First-principles data

the study of adsorption in HSE06+D4 (starting from r²SCAN+rVV10's structures) gives CdZnTe₂ (110) (space group I-42d) an E_ads of CO (HSE06+D4) of -0.33 eV.
r2SCAN meta-GGA predicts that BaSc₂Zr₂Sb₂S (space group I4/mmm) has a shear elastic modulus of 35 GPa and a tensile modulus of 91 GPa.
r2SCAN meta-GGA gives diyttrium carbide (01-13) (space group P-3m1) a surface formation energy of 0.95 J/m².
r2SCAN meta-GGA predicts that Ru₅ZnAl₆ (space group Immm) has a formation energy from the elements of -0.71 eV/atom.
r²SCAN+U+rVV10 predicts that LiNiF₆ (space group R-3) has a max. atomic moment of 0.14 Bohr magnetons, a μ0M of 0.14 T, a magnitude of the spin polarisation P at the Fermi energy of 100 % and an energy gain of the FM state over the most stable alternative spin configuration of 109 meV per magnetic atom.
HSE06 hybrid DFT gives YbBe₁₁Se₁₂ (space group P31m) an average volume per atom of 18.9 Å³/atom.
r²SCAN+rVV10 gives B24SbAs23 (space group P31m) an average volume per atom of 13.8 Å³/atom.
r²SCAN+rVV10 predicts that SrTi₄Zn (space group P-3m1) has a bulk modulus of 41 GPa.
r2SCAN meta-GGA gives orthorhombic magnesium silicon nitride (100) (atoms: as cut) a depth of the valence band maximum below the vacuum level in semilocal DFT of 6.01 eV and a semi-local DFT electron affinity (EA) of 1.25 eV.
r2SCAN meta-GGA gives CdCoO₃ (space group Pnma) an average volume per atom of 10.5 Å³/atom.
r2SCAN meta-GGA gives rubidium orthoborate (space group P2₁/c) a density of 3.89 g/cm³, an energy above the convex hull of competing phases of -98 meV/atom and a cohesive energy of the solid of 4.47 eV/atom.
HSE06 hybrid DFT predicts that gallium monoxide (space group Pbca) has a computed smallest direct band-gap energy Eg,dir of 3.11 eV.
r2SCAN meta-GGA gives Ca3Mg5S8 (space group R-3m) an average volume per atom of 19.6 Å³/atom.
vdW-DF-cx gives Pb2ThO4 (space group I4/mmm) a magnetic moment per atom of 0.00 μB/atom.
r2SCAN meta-GGA predicts that Ti₃N₂ (space group Fddd) has a formation energy from the elements of -1.67 eV/atom.
r2SCAN meta-GGA gives CoNi8Cu6 (space group P-3m1) a shear elastic modulus of 83 GPa and a tensile modulus of 219 GPa.
r2SCAN meta-GGA gives BaPd₅ (space group Pnma) a mean surface energy of the equilibrium morphology of 1.07 J/m², a percentage area of the main crystallographic form in the equilibrium habit of 31 %, a degree of flatness of the equilibrium particle shape of 1.03, an elongation of the equilibrium crystal habit of 1.22, a sphericity (Wulff construction) of 0.95 and a nanoparticle formation energy (size 5 nm) of -0.107 eV/atom.
r2SCAN meta-GGA predicts that Mg₂CuIn₈ (space group P4/mmm) has a shear elastic modulus of 8 GPa and a tensile modulus of 23 GPa.
r²SCAN+rVV10 gives Tl₃AgI₄ (101) (space group Pmmn) a surface formation energy of 0.26 J/m².
optB88-vdW predicts that LaBi6SbS12 (space group P21/m) has a magnetic moment per atom of 0.00 μB/atom.
HSE06 hybrid DFT gives Sm₂MgZrO₆ (space group P2₁/c) (remark: 4f moments left out) a magnetic moment per atom of 0.00 μB/atom.
r²SCAN+rVV10 predicts that TcB₃O₈ (space group P2₁2₁2₁) has an average volume per atom of 12.6 Å³/atom.
r2SCAN meta-GGA predicts that Zn₂TiGeN₄ (space group I-4) has a formation energy from the elements of -0.67 eV/atom.
r²SCAN+rVV10 predicts that CsRb3Cd4Cl12 (space group Im-3) has a computed bandgap of 2.75 eV.